r2SCAN+rVV10 run on short-circuited Ru(0001)/Hf0.5Zr0.5O2(111)/Ru(0001) capacitor with a polar Pca2_1 film, single-domain ordered-alloy slab with 6 cation planes, hexagonal close-packed ruthenium strained to match it, abrupt contacts, P = 0 for cubic fluorite, fluorine excess of 1/2 per outermost cation at the top contact, P directed away from it (remark: not checked against measurements; includes any change in the interface's reconstruction) finished: energy change from the stoichiometric interface (relative to F2 at 0 K, uncorrected) = -3.45 eV per F added